Calculated properties

At the r²SCAN ΔSCF level, an O atom (neighbours Ga at 1.90 Å (which has 4 O), Zn at 2.02 Å (5 O), Zn at 2.07 Å (4 O), Zn at 2.10 Å (5 O); 3.96 Å from the defect) at an O vacancy (charge 0; the missing O was bonded to 1 In, 1 Ga and 1 Zn; nearest metals Ga at 1.4 Å, Zn at 1.5 Å, In at 2.8 Å, Ga at 3.3 Å and Zn at 3.5 Å) in amorphous In-Ga-Zn oxide (In:Ga:Zn = 1:1:4) (remark: not checked against measurements; a learned potential made the glass) shows an O 1s binding energy relative to the average for oxygen in the defect-free film of -0.22 eV.
At the DFT-HSE06 level, a Mg-for-Cu substitution in cuprite (Cu₂O) (remark: a further charge may be stable; this method missed its lab check) shows a q_max (stable charge states) of 1 e and a lowest stable charge state q of 0.00 e.
According to PBEsol on HSE06 geometries, a substitutional Ga dopant adjacent to a substitutional Zn dopant in Si (charge 0, spin 1/2, about Cs symmetry, nucleus: Si with 4 Si at 2.35 to 2.36 Å, 3.8 Å from the atom with the most spin, mean of 2 alike) (remark: probably depends on the cell's size) has a Voronoi spin population of the atom of 0.020 electrons.
At the HSE06 ΔSCF on r²SCAN+rVV10 geometries level, a C atom (in C4H10Ga; bonded to 3 H and C; one of 2 alike) of reacted GaEt3 (split into C4H10Ga (on O) and C2H5 (on Si)) on dried a-SiO₂ with strained, exposed Si atoms and 1.4 free OH groups per nm² (θ = 0.69 nm⁻²) (remark: not checked against measurements; one small patch, and a learned potential made the glass; the surface is metastable, as it has a lower form; other products may be lower) shows a C 1s binding energy shift relative to C bonded to 3 H and C in gas-phase GaEt3 of -0.07 eV.